Simulation summary

Compound  Symmetry  System  Theory  Remark  Result  experimental value
CuLiB₂C₂  P3̄m1, No. 164  -  PET-OMat-S (machine-learned potential)  -  volume per atom 8 A^3/atom  -
SiGe  R3̄m, No. 166  +1% uniaxial strain parallel to [112̄0]  HSE06@PBE  -  theoretical Eg (direct) 1.019 eV  -
MgCd₅S₅Se  P3m1, No. 156  -  LAK  -  effective mass of electrons 0.20 m_e  -
Ni₂PtCo₃Fe₂  Pmmm, No. 47  -  r2SCAN  -  average DOS within approximately ±0.2 eV of the Fermi level 0.616 states/eV per atom; DOS spin polarization near EF -54.30 %; highest spin magnetic moment among all atomic sites 3.140 Bohr magnetons  -
Al₂ScGaO₆  R3, No. 146  -1.5% (0001) biaxial strain  GLLB-SC  -  effective mass of electrons 0.49 m_e  -
4H-SiC  P6₃mc, No. 186  input structure in space group P63mc  PBEsol  -  energy relative to the P3m1 phase -0.38 meV per atom  -
ZnCdO₂  P3m1, No. 156  pressurized to 20 GPa  PBE+U  without LO-TO splitting  highest Γ-point phonon frequency 652 cm^-1  -
MoWS₃Se  -  isolated sheet, -1.6% in-plane uniaxial strain perpendicular to the shortest lattice vector  PBE0@PBE  -  theoretical VBM–CBM gap 2.9 eV  -
ZrTiN2  P-6m2  -  PET-OMat-S (machine-learned potential)  -  formation energy per atom -1.7 eV per atom  -
SnSiGe₈C₂  Cm, No. 8  -  PBE  -  average DOS within approximately ±0.4 eV of the Fermi level 0.097 states/eV per atom  -
Ni  -  -1% (111) biaxial strain  PBEsol  -  a-axis lattice constant 3.445 Å; mass per unit volume 9.536 g/cm³; average nearest-neighbor distance 2.423 Å; minimum distance from Ni to its nearest neighbors 2.423 Å; distance from nickel to the furthest atom in its first coordination sphere 2.449 Å; lattice strain perpendicular to the (111) planes 0.594 %  unstrained Ni (fcc, Fm-3m): a = 3.52 Å (298 K), density = 8880 kg/m³
Mo₂Hf₂C₃N  R3m, No. 160  -  LAK  -  average DOS within approximately ±0.2 eV of the Fermi level 0.308 states/eV per atom  -